compound  symmetry  method  result
strontium hafnium zirconium oxide (Sr$_{8}$HfZr$_{7}$O$_{24}$)  P$\bar{1}$, #2  r2SCAN0  enthalpy of formation -3.6 eV per atom
intermetallic LaMg$_{10}$Pd$_{2}$  Fmmm, #69  DFT (r2SCAN)  total magnetic moment per atom 0.0 Bohr magnetons per atom